Simulation summary

Fe-Mg compound FeMg₂ (space group Cmcm, No. 63) | HSE | calculated VBM–CBM gap 0.00 eV
LaY4Au (space group P4/mmm) | HSEsol+SOC | calculated VBM–CBM gap 0.00 eV
CdInAsS (space group R3m, No. 160), -0.75% uniaxial strain parallel to [0001] | B3PW91 | calculated VBM–CBM gap 1.11 eV
B₃AlP₃As (space group Amm2, No. 38), external pressure of 4.5 GPa | WC | calculated VBM–CBM gap 0.00 eV